Calculated properties

| compound | space group | case | theory | remark | result | expt. |
|---|---|---|---|---|---|---|
| SiS$_2$ (silicon disulfide) | P3$_2$21 | - | SCAN | doubtful | hole effective mass (harmonic mean over directions) 4.331 m_e | - |
| InB2N2P | P3m1 | - | LAK | - | hole effective mass (harmonic mean over directions) 0.327 m_e | - |
| antifluorite Li2Se | Fm-3m | - | GGA-PBEsol | - | hole effective mass (harmonic mean over directions) 0.558 m_e; polycrystalline shear modulus in the Voigt-Reuss-Hill approximation 26.95 GPa; E$_{VRH}$ 64.47 GPa; second-order elastic constant C$_{11}$ 68.39 GPa; second-order elastic constant C$_{12}$ 18.82 GPa | - |
| rock-salt SrO | Fm-3m | - | DFT-LDA | - | hole effective mass (harmonic mean over directions) 0.807 m_e | - |
| Mg$_2$TiSiO$_6$ | R3 | - | r²SCAN | doubtful | hole effective mass (harmonic mean over directions) 1.647 m_e | - |
| BaCO$_3$ (barium carbonate) | R3m | +4.5% uniaxial strain along [0001] | PBE+D3(BJ) | doubtful | hole effective mass (harmonic mean over directions) 2.495 m_e | - |
| NaLi2F3 | Immm | - | PBE+D3(BJ) | - | hole effective mass (harmonic mean over directions) 2.322 m_e | - |
| Na$_2$HI | P4/mmm | - | DFT-LDA | - | hole effective mass (harmonic mean over directions) 1.070 m_e | - |
| ordered ZnTe$_{0.25}$Se$_{0.75}$ | P$\bar{4}$3m | - | GGA-PBEsol | - | hole effective mass (harmonic mean over directions) 0.196 m_e; polycrystalline shear modulus in the Voigt-Reuss-Hill approximation 27.51 GPa; E$_{VRH}$ 71.71 GPa; highest Γ-point phonon frequency of the simulation cell 205.3 cm-1; mixing energy relative to ZnSe and ZnTe in the F$\bar{4}$3m structure 17.71 meV per atom; ν$_H$ 0.303 | - |
| rock-salt sodium iodide | - | at 2 GPa | GGA-PBEsol | - | hole effective mass (harmonic mean over directions) 0.661 m_e; polycrystalline shear modulus in the Voigt-Reuss-Hill approximation 12.05 GPa; E$_{VRH}$ 31.42 GPa; second-order elastic constant C$_{11}$ 58.30 GPa; second-order elastic constant C$_{12}$ 10.87 GPa | NaI (Fm-3m) at ambient pressure: Young's modulus 22 GPa, C11 30.25 GPa; NaI (NaCl structure, Fm-3m) at ambient pressure: C12 8.8 GPa (single crystal, 298 K, adiabatic, ultrasonic); NaI (cubic, Fm-3m) at ambient pressure: shear modulus 8.5 GPa (293 K, polycrystal average from single-crystal data) |
| Mg2GeO4 | Fd-3m | +2.25% biaxial strain in the (001) plane | DFT-LDA | doubtful | hole effective mass (harmonic mean over directions) 0.896 m_e | - |
| ordered Ga$_{0.5}$Al$_{0.5}$P | P$\bar{4}$m2 | -1% biaxial strain in the (001) plane | GGA-PBEsol | - | hole effective mass (harmonic mean over directions) 0.271 m_e; polycrystalline shear modulus in the Voigt-Reuss-Hill approximation 49.25 GPa; E$_{VRH}$ 125.0 GPa; second-order elastic constant C$_{11}$ 167.5 GPa; second-order elastic constant C$_{12}$ 36.35 GPa | - |
| In$_2$AlP$_3$ | I$\bar{4}$m2 | - | PBE+D3(BJ) | - | hole effective mass (harmonic mean over directions) 0.212 m_e | - |
| ScAlP$_2$ | P3m1 | - | GGA-PBEsol | - | hole effective mass (harmonic mean over directions) 2.238 m_e; polycrystalline shear modulus in the Voigt-Reuss-Hill approximation 14.91 GPa; E$_{VRH}$ 41.88 GPa; second-order elastic constant C$_{11}$ 101.6 GPa; second-order elastic constant C$_{12}$ 55.38 GPa | - |
| YScAl$_2$N$_4$ | R$\bar{3}$m | - | GGA-PBEsol | - | hole effective mass (harmonic mean over directions) 0.458 m_e; polycrystalline shear modulus in the Voigt-Reuss-Hill approximation 127.9 GPa; E$_{VRH}$ 319.8 GPa; second-order elastic constant C$_{11}$ 403.1 GPa; second-order elastic constant C$_{12}$ 133.6 GPa | - |
| 2H-tin disulfide | P$\bar{3}$m1 | - | LDA (VWN) | - | hole effective mass (harmonic mean over directions) 0.622 m_e | - |